Calculated properties

[PBEsol on HSE06 geometries] monoclinic InGaZnO4 in P2/m, pair made of an O self-interstitial and a substitutional Hf impurity at the In site, Ga and Zn ordered in rows, charge 0, spin 1/2, on the In site with 6 O at a mean 2.19 Å, about Cs symmetry, nucleus: In with 6 O at 2.13 to 2.28 Å, 3.04 Å from the atom with the most spin, mean of 2 alike (remark: this charge is never the stable one; the isotropic part lacks core polarization): isotropic ¹¹⁵In hyperfine coupling a = -11.6 MHz, axial ¹¹⁵In hyperfine coupling b (A∥ = a + 2b) = -0.22 MHz